DFT results

formula & system & method & remark & result \\
\hline
hydrogenated amorphous silicon carbide (SiC:H) with 42% H (modelled as Si40C44H60) & one HF molecule, at one cell's bottleneck, centred 1.13 Å from the nearest atom of the undisturbed glass, closest contact H to H 1.68 Å & transition-state theory on r2SCAN+rVV10 & not checked against measurements; the glass is a bond-switching model; may hold only below about 10^4 Pa; uncertain by an order of magnitude or more; a real film may be far more permeable & cell-specific log10 permeability (mol/(m s Pa), dilute gas, T = 25 °C) -27.0 \\
a-BN with sp² hybridization & one Ne atom, at the migration bottleneck of one glass model, inside a ring with 8 B and 8 N members, centred 2.15 Å from the nearest atom before gas insertion, tightest contact 2.33 Å from guest Ne to host N & transition-state theory on r2SCAN+rVV10 & not checked against measurements; the glass is a bond-switching model; uncertain by an order of magnitude or more; a real film may be far more permeable & cell-specific log10 permeability (mol/(m s Pa), dilute gas, T = 25 °C) -24.9; cell-specific log10 permeability (mol/(m s Pa), dilute gas, T = 200 °C) -20.8; cell-specific log10 permeability (mol/(m s Pa), dilute gas, T = 400 °C) -18.7 \\
amorphous SiOCN with 11% H (modelled as Si40O40N18C10H14) & one H2O molecule, at one cell's bottleneck, centred 3.09 Å from the nearest atom of the undisturbed glass, closest contact H to O 2.18 Å & transition-state theory on r2SCAN+rVV10 & not checked against measurements; the glass is a bond-switching model; for the intact gas, which may also react with the glass; the top is approximate, as no saddle converged; uncertain by an order of magnitude or more; a real film may be far more permeable & cell-specific log10 permeability (mol/(m s Pa), dilute gas, T = 200 °C) -9.8; cell-specific log10 permeability (mol/(m s Pa), dilute gas, T = 400 °C) -11.0 \\
amorphous HfO2 & one N2 molecule & transition-state theory on PBE0-D3(BJ) on r2SCAN+rVV10 geometries & not checked against measurements; a learned potential made the glass; for the intact gas, which may also react with the glass; uncertain by an order of magnitude or more; a real film may be far more permeable; in some cells the gas reacts beyond the saddle, or a lower path may be missing, or the gas is partly an ion, which semilocal DFT favours, or the gas only turns or shifts at the saddle & log10 permeability in mol/(m s Pa) at 25 °C (dilute-gas limit, median of 5 cells) -101.4; log10 permeability in mol/(m s Pa) at 200 °C (dilute-gas limit, median of 5 cells) -69.6; log10 permeability in mol/(m s Pa) at 400 °C (dilute-gas limit, median of 5 cells) -53.4 \\
SiO$_{2}$ in a low-density amorphous state & one triplet O2 molecule, one amorphous cell, at the diffusion path's bottleneck, nearest atom 3.15 Å from its center in the gas-free matrix, minimum penetrant–matrix distance O–O 3.12 Å & transition-state theory on r2SCAN+rVV10 & not checked against measurements; the glass is a bond-switching model; the search can miss sites where the gas takes an electron or reacts; the top is approximate, as no saddle converged; uncertain by an order of magnitude or more; a real film may be far more permeable & cell-specific log10 permeability (mol/(m s Pa), dilute gas, T = 25 °C) -10.7; cell-specific log10 permeability (mol/(m s Pa), dilute gas, T = 200 °C) -11.5; cell-specific log10 permeability (mol/(m s Pa), dilute gas, T = 400 °C) -11.9; cell-specific log10 permeability (mol/(m s Pa), dilute gas, T = 900 °C) -12.1 \\
hydrogenated amorphous silicon carbonitride (a-SiCN:H, 21 at.% H, Si$_{46}$N$_{32}$C$_{26}$H$_{28}$ cell) & one H2O molecule & transition-state theory on r2SCAN on r2SCAN+rVV10 geometries & not checked against measurements; the glass is a bond-switching model; for the intact gas, which may also react with the glass; may be too low, as a cell with no path isn't counted; uncertain by an order of magnitude or more; a real film may be far more permeable; in some cells a lower path may be missing & log10 permeability in mol/(m s Pa) at 200 °C (dilute-gas limit, median of 4 cells) -28.7; log10 permeability in mol/(m s Pa) at 400 °C (dilute-gas limit, median of 4 cells) -24.7 \\
porous organosilicate glass (SiCOH) with two methyl groups to three Si (modelled as Si27C18O45H54) & one Cl2 molecule, at one cell's bottleneck, centred 2.71 Å from the nearest atom of the undisturbed glass, closest contact Cl to H 2.78 Å & transition-state theory on r2SCAN+rVV10 & not checked against measurements; the glass is a bond-switching model; may hold only below about 10^4 Pa; for the intact gas, which may also react with the glass; what the saddle joins is unconfirmed; the barrier is only a lower bound for its path; uncertain by an order of magnitude or more; a real film may be far more permeable & cell-specific log10 permeability (mol/(m s Pa), dilute gas, T = 25 °C) -10.5 \\
amorphous Si$_{36}$F$_{8}$O$_{68}$ representing fluorosilicate glass (SiOF) with 7 at.% F & one Cl2 molecule, at the bottleneck found in one amorphous cell, encircled by 12 Si and 12 O atoms, centered 2.47 Å from the closest unperturbed network atom, Cl and F making the closest contact at 2.77 Å & transition-state theory on r2SCAN+rVV10 & not checked against measurements; the glass is a bond-switching model; may hold only below about 10^4 Pa; uncertain by an order of magnitude or more; a real film may be far more permeable & cell-specific log10 permeability (mol/(m s Pa), dilute gas, T = 25 °C) -22.9 \\
glassy Si$_{2}$N$_{2}$O & one Ne atom, at one cell's limiting aperture, a ring window of 5 Si, 4 N and 1 O atoms, centered 1.85 Å from the closest atom of the undeformed glass, nearest contact Ne–O 2.19 Å & transition-state theory on r2SCAN+rVV10 & not checked against measurements; a learned potential made the glass; uncertain by an order of magnitude or more; a real film may be far more permeable & cell-specific log10 permeability (mol/(m s Pa), dilute gas, T = 25 °C) -52.6; cell-specific log10 permeability (mol/(m s Pa), dilute gas, T = 200 °C) -38.4; cell-specific log10 permeability (mol/(m s Pa), dilute gas, T = 400 °C) -31.2; cell-specific log10 permeability (mol/(m s Pa), dilute gas, T = 900 °C) -23.9 \\
hydrogenated amorphous silicon carbonitride (a-SiCN:H, 39 at.% H, Si$_{36}$N$_{22}$C$_{28}$H$_{54}$ cell) & one CO2 molecule, in the limiting constriction of one cell, whose centre lies 2.18 Å from the nearest atom of the undistorted network, shortest contact 2.37 Å for O···H & transition-state theory on r2SCAN+rVV10 & not checked against measurements; the glass is a bond-switching model; may hold only below about 10^4 Pa; for the intact gas, which may also react with the glass; the top is approximate, as no saddle converged; uncertain by an order of magnitude or more; a real film may be far more permeable & cell-specific log10 permeability (mol/(m s Pa), dilute gas, T = 25 °C) -13.9 \\
hydrogen-free silicon oxycarbide glass with 9 atomic percent carbon (simulated as Si$_{42}$C$_{10}$O$_{64}$) & one triplet O2 molecule, at the bottleneck of one simulation cell, in a ring of 9 Si and 9 O, centered 2.45 Å from the nearest atom of the unperturbed glass, shortest O–O contact 2.53 Å & transition-state theory on r2SCAN+rVV10 & not checked against measurements; the glass is a bond-switching model; the search can miss sites where the gas takes an electron or reacts; uncertain by an order of magnitude or more; a real film may be far more permeable & cell-specific log10 permeability (mol/(m s Pa), dilute gas, T = 25 °C) -17.4; cell-specific log10 permeability (mol/(m s Pa), dilute gas, T = 200 °C) -16.5; cell-specific log10 permeability (mol/(m s Pa), dilute gas, T = 400 °C) -16.0; cell-specific log10 permeability (mol/(m s Pa), dilute gas, T = 900 °C) -15.4 \\
glassy Si$_{3}$N$_{4}$ & one Kr atom, diffusion bottleneck in one simulation cell, ring of 5 Si + 5 N, center 1.04 Å from the nearest unperturbed host atom, closest contact d(Kr–Si) = 2.20 Å & transition-state theory on r2SCAN+rVV10 & not checked against measurements; a learned potential made the glass; bonds of the glass change; uncertain by an order of magnitude or more; a real film may be far more permeable & cell-specific log10 permeability (mol/(m s Pa), dilute gas, T = 25 °C) -167.6; cell-specific log10 permeability (mol/(m s Pa), dilute gas, T = 200 °C) -111.1; cell-specific log10 permeability (mol/(m s Pa), dilute gas, T = 400 °C) -82.5; cell-specific log10 permeability (mol/(m s Pa), dilute gas, T = 900 °C) -53.7 \\
glassy Si$_{4}$O$_{5}$N$_{2}$ & one Kr atom & transition-state theory on PBE0-D3(BJ) on r2SCAN+rVV10 geometries & not checked against measurements; a learned potential made the glass; uncertain by an order of magnitude or more; a real film may be far more permeable & log10 permeability in mol/(m s Pa) at 25 °C (dilute-gas limit, median of 5 cells) -66.1; log10 permeability in mol/(m s Pa) at 200 °C (dilute-gas limit, median of 5 cells) -46.9; log10 permeability in mol/(m s Pa) at 400 °C (dilute-gas limit, median of 5 cells) -37.2; log10 permeability in mol/(m s Pa) at 900 °C (dilute-gas limit, median of 5 cells) -27.3 \\
glassy HfSiO$_{4}$ & one Kr atom & transition-state theory on r2SCAN+rVV10 & not checked against measurements; a learned potential made the glass; uncertain by an order of magnitude or more; a real film may be far more permeable; in some cells the top is approximate, as no saddle converged & log10 permeability in mol/(m s Pa) at 25 °C (dilute-gas limit, median of 5 cells) -59.6; log10 permeability in mol/(m s Pa) at 200 °C (dilute-gas limit, median of 5 cells) -42.9; log10 permeability in mol/(m s Pa) at 400 °C (dilute-gas limit, median of 5 cells) -34.4; log10 permeability in mol/(m s Pa) at 900 °C (dilute-gas limit, median of 5 cells) -25.8 \\
a-SiBCN (8 at.% H, Si$_{28}$B$_{24}$N$_{54}$C$_{8}$H$_{10}$ supercell) & one H2O molecule & transition-state theory on rev-vdW-DF2 on r2SCAN+rVV10 geometries & not checked against measurements; the glass is a bond-switching model; for the intact gas, which may also react with the glass; may be too low, as a cell with no path isn't counted; uncertain by an order of magnitude or more; a real film may be far more permeable; in some cells what the saddle joins is unconfirmed, or the barrier is only a lower bound for its path, or a lower path may be missing, or the gas only turns or shifts at the saddle & log10 permeability in mol/(m s Pa) at 200 °C (dilute-gas limit, median of 4 cells) -20.7; log10 permeability in mol/(m s Pa) at 400 °C (dilute-gas limit, median of 4 cells) -19.2 \\
SiO$_{2}$ glass with six Si atoms per OH group (represented by Si$_{36}$O$_{75}$H$_{6}$) & one CH4 molecule, in the limiting constriction of one cell, whose centre lies 0.54 Å from the nearest atom of the undistorted network, shortest contact 2.27 Å for H···O & transition-state theory on r2SCAN+rVV10 & not checked against measurements; the glass is a bond-switching model; uncertain by an order of magnitude or more; a real film may be far more permeable & cell-specific log10 permeability (mol/(m s Pa), dilute gas, T = 25 °C) -30.6; cell-specific log10 permeability (mol/(m s Pa), dilute gas, T = 200 °C) -24.7; cell-specific log10 permeability (mol/(m s Pa), dilute gas, T = 400 °C) -21.6 \\
glassy Al$_{2}$O$_{3}$ & one H2O molecule & transition-state theory on rev-vdW-DF2 on r2SCAN+rVV10 geometries & not checked against measurements; a learned potential made the glass; may hold only below about 10^-6 Pa; for the intact gas, which may also react with the glass; may be too low, as a cell with no path isn't counted; uncertain by an order of magnitude or more; a real film may be far more permeable; in some cells the gas reacts beyond the saddle, or a lower path may be missing & log10 of the permeability in mol/(m s Pa) (dilute gas, 25 °C, median from one cell) -56.4 \\
hydrogenated amorphous silicon (a-Si:H) containing 10% hydrogen (H$_{12}$Si$_{108}$ supercell) & one Ar atom, one simulation cell's bottleneck, ring of 11 Si atoms, centered 1.8 Å from the closest atom of the pristine glass, closest contact Ar···H = 2.40 Å & transition-state theory on r2SCAN+rVV10 & not checked against measurements; a learned potential made the glass; bonds of the glass change; uncertain by an order of magnitude or more; a real film may be far more permeable & cell-specific log10 permeability (mol/(m s Pa), dilute gas, T = 25 °C) -85.7; cell-specific log10 permeability (mol/(m s Pa), dilute gas, T = 200 °C) -59.3; cell-specific log10 permeability (mol/(m s Pa), dilute gas, T = 400 °C) -45.9 \\
organosilicate glass (SiCOH) with one methyl group to three Si (modelled as Si30C10O55H30) & one Ne atom, at one cell's bottleneck, centred 2.1 Å from the nearest atom of the undisturbed glass, closest contact Ne to H 2.25 Å & transition-state theory on r2SCAN+rVV10 & not checked against measurements; the glass is a bond-switching model; uncertain by an order of magnitude or more; a real film may be far more permeable & cell-specific log10 permeability (mol/(m s Pa), dilute gas, T = 25 °C) -15.2; cell-specific log10 permeability (mol/(m s Pa), dilute gas, T = 200 °C) -14.5; cell-specific log10 permeability (mol/(m s Pa), dilute gas, T = 400 °C) -14.1 \\
organosilica glass (SiCOH) with equimolar CH3 and Si (model composition Si$_{22}$C$_{22}$O$_{33}$H$_{66}$) & one HF molecule, in the limiting constriction of one cell, whose centre lies 1.32 Å from the nearest atom of the undistorted network, shortest contact 1.54 Å for H···O & transition-state theory on r2SCAN+rVV10 & not checked against measurements; the glass is a bond-switching model; a lower path may be missing; uncertain by an order of magnitude or more; a real film may be far more permeable & cell-specific log10 permeability (mol/(m s Pa), dilute gas, T = 200 °C) -13.7; cell-specific log10 permeability (mol/(m s Pa), dilute gas, T = 400 °C) -14.1 \\
borophosphosilicate glass with three B and two P to 14 Si (modelled as Si28B6P4O75) & one Cl2 molecule & transition-state theory on PBE0-D3(BJ) on r2SCAN+rVV10 geometries & not checked against measurements; the glass is a bond-switching model; uncertain by an order of magnitude or more; a real film may be far more permeable; in some cells a lower path may be missing & log10 permeability in mol/(m s Pa) at 200 °C (dilute-gas limit, median of 5 cells) -32.9; log10 permeability in mol/(m s Pa) at 400 °C (dilute-gas limit, median of 5 cells) -27.9; log10 permeability in mol/(m s Pa) at 900 °C (dilute-gas limit, median of 5 cells) -22.7 \\
amorphous Si$_{40}$O$_{70}$ cell representing SiOₓ at x = 1.75 & one H2 molecule, at the migration bottleneck of one glass model, inside a ring with 7 Si and 6 O members, centred 2.45 Å from the nearest atom before gas insertion, tightest contact 2.58 Å from guest H to host O & transition-state theory on r2SCAN+rVV10 & not checked against measurements; the glass is a bond-switching model; uncertain by an order of magnitude or more; a real film may be far more permeable & cell-specific log10 permeability (mol/(m s Pa), dilute gas, T = 25 °C) -15.4; cell-specific log10 permeability (mol/(m s Pa), dilute gas, T = 200 °C) -14.3; cell-specific log10 permeability (mol/(m s Pa), dilute gas, T = 400 °C) -13.7; cell-specific log10 permeability (mol/(m s Pa), dilute gas, T = 900 °C) -13.0 \\
glassy AlN & one H2 molecule, at the migration bottleneck of one glass model, inside a ring with 3 Al and 3 N members, centred 1.63 Å from the nearest atom before gas insertion, tightest contact 1.67 Å from guest H to host N & transition-state theory on r2SCAN+rVV10 & not checked against measurements; a learned potential made the glass; for the intact gas, which may also react with the glass; uncertain by an order of magnitude or more; a real film may be far more permeable & cell-specific log10 permeability (mol/(m s Pa), dilute gas, T = 25 °C) -100.3; cell-specific log10 permeability (mol/(m s Pa), dilute gas, T = 200 °C) -68.3; cell-specific log10 permeability (mol/(m s Pa), dilute gas, T = 400 °C) -52.2 \\
OSG (SiCOH) with a Si-CH$_{2}$-Si to Si-O-Si ratio of 1:3 (Si$_{32}$C$_{16}$O$_{48}$H$_{32}$ cell) & one Xe atom, migration bottleneck in a single cell, within a ring of 12 Si, 3 C and 9 O, nearest atom of the unperturbed glass 1.57 Å from the center, Xe–H the shortest contact at 2.62 Å & transition-state theory on r2SCAN+rVV10 & not checked against measurements; the glass is a bond-switching model; uncertain by an order of magnitude or more; a real film may be far more permeable & cell-specific log10 permeability (mol/(m s Pa), dilute gas, T = 200 °C) -23.6; cell-specific log10 permeability (mol/(m s Pa), dilute gas, T = 400 °C) -20.8 \\
glassy MgSiO$_{3}$ & one H2 molecule, passing through one cell's bottleneck, a ring of 2 Mg, 2 Si and 4 O, centre 1.8 Å from the closest atom of the undisturbed matrix, closest approach of H to Mg 1.86 Å & transition-state theory on r2SCAN+rVV10 & not checked against measurements; a learned potential made the glass; a lower path may be missing; uncertain by an order of magnitude or more; a real film may be far more permeable & cell-specific log10 permeability (mol/(m s Pa), dilute gas, T = 25 °C) -41.1; cell-specific log10 permeability (mol/(m s Pa), dilute gas, T = 200 °C) -31.0; cell-specific log10 permeability (mol/(m s Pa), dilute gas, T = 400 °C) -25.9; cell-specific log10 permeability (mol/(m s Pa), dilute gas, T = 900 °C) -20.7 \\
Si$_{32}$P$_{4}$O$_{74}$ supercell representing PSG with Si/P = 8 & one Xe atom & transition-state theory on r2SCAN+rVV10 & not checked against measurements; the glass is a bond-switching model; uncertain by an order of magnitude or more; a real film may be far more permeable; in some cells the gas only turns or shifts at the saddle, or counted from a lower form of the glass & log10 permeability in mol/(m s Pa) at 25 °C (dilute-gas limit, median of 5 cells) -53.9; log10 permeability in mol/(m s Pa) at 200 °C (dilute-gas limit, median of 5 cells) -39.4; log10 permeability in mol/(m s Pa) at 400 °C (dilute-gas limit, median of 5 cells) -32.0; log10 permeability in mol/(m s Pa) at 900 °C (dilute-gas limit, median of 5 cells) -24.5 \\